First-principles data

Compound	Symmetry	Case	Theory	Remark	Result
Nb3W5	Im-3m, no. 229	neutral V_{W} (next to 8 W), simulation box of 32 atoms	DFT-PBEsol	-	D(E) averaged from about 0.4 eV below to about 0.4 eV above EF 0.674 states/eV per atom
Y2NiIn	P4/mmm, no. 123	-	MACE-MPA-0 (machine-learned potential)	-	bulk modulus B 64 GPa
Hf5Fe4Cu	P4/mmm, no. 123	-	HISS	-	computed bandgap 0.00 eV
C54 TiSi2	Fddd, no. 70	Rh_{Ti}, 1 of 12 replaced	DFT-HSE06	-	substitutional energy 0.41 eV
Sc5SbTe5	P-1, no. 2	neutral V_{Sc} (site 3 of 3), 33-atom supercell, referenced to the pure elements	DFT (LDA)	doubtful: it includes the strain energy of another functional's geometry	ΔEf 1.95 eV
4H-ZnS	-	Hf_{Zn} (site 2 of 2), 1 of 16 replaced	TM	doubtful: the moment doesn't fit the electron count, so bands are partly filled on this k-mesh	cell spin magnetic moment 1.889 Bohr magnetons; highest spin magnetic moment among all atomic sites 0.884 Bohr magnetons
La5AgZn4	P4/mmm, no. 123	-	DFT-PBEsol	-	volume per atom 25.4 Å^3/atom
Te4AsP3S2	Cm, no. 8	-	r2SCAN+D3(BJ)	-	harmonic average of the effective mass of holes over crystal directions 0.438 m₀; max. Γ phonon freq. (computed cell) 494.4 cm-1
CsMnCrF6	P312, no. 149	-	vdW-DF-C09	-	computed largest energy gap near the Fermi level 1.904 eV; computed highest occupied to lowest unoccupied eigenvalue gap 1.904 eV
ScAuIn	P-62m, no. 189	-	PET-OMat-S (machine-learned potential)	-	formation energy per atom -0.65 eV per atom
Mg2ZrRh	P4mm, no. 99	-	DFT-PBEsol	-	lowest Γ-point phonon frequency excluding acoustic modes (imaginary reported as negative) 127.0 cm-1
SrZnSn2(010) slab	P21/m, no. 11	film thickness 11.3 Å	BEEF-vdW	-	work function Φ 4.02 eV
Ir3Zn	I4/mmm, no. 139	Ag_{Zn}, 1 of 8 replaced	SOGGA	doubtful: it includes the strain energy of another functional's geometry	substitutional energy 1.62 eV
CaPd4Al6	P-6m2, no. 187	neutral Pd_{i}, simulation box of 33 atoms	AM05	-	D(E) averaged from about 0.4 eV below to about 0.4 eV above EF 0.332 states/eV per atom
HfTiZnGa	I-4m2	(100) surface, 8.2 Å film	TM	doubtful: it includes the strain energy of another functional's geometry	surface energy γ 2.06 J/m²
La2WN4(001) slab	Fddd, no. 70	film thickness 6.6 Å	DFT-PBEsol	-	computed bandgap 1.29 eV